Simulation summary

Q: What does r²SCAN give for Br substituting for Cl in HCdOCl (space group P63mc) (1 in 8)?
A: The unit-cell parameter a is 3.703 angstrom, the lattice constant c is 10.34 angstrom, the average distance from the dopant site to its 6 nearest neighbors is 2.767 angstrom and the volume change per atom is 1.240 %.

Task: estimate the GGA-PBEsol result for a Zn substitutional on Fe in KFe2As2 (space group I4/mmm, no. 139) (1-in-10 replacement).
Answer: unit-cell parameter a 3.733 angstrom, lattice constant c 13.78 angstrom, average distance from the dopant site to its 4 nearest neighbors 2.462 angstrom and volume change per atom 1.760 %

Task: estimate the GGA-PBEsol result for S substituting for Se in SnGe2SeTe2 (space group P3m1) (1 in 4).
Answer: unit-cell parameter a 4.153 angstrom, lattice constant c 10.50 angstrom, average distance from the dopant site to its 6 nearest neighbors 2.872 angstrom and volume change per atom -0.760 %

Q: What does GGA-PBEsol give for a W substitutional on Ta (site 1 of 3) in Ta3MoS6 (space group R3, no. 146) (16.7% W doping)?
A: The unit-cell parameter a is 5.649 angstrom, the lattice constant c is 18.41 angstrom, the average distance from the dopant site to its 6 nearest neighbors is 2.429 angstrom and the volume change per atom is -1.103 %.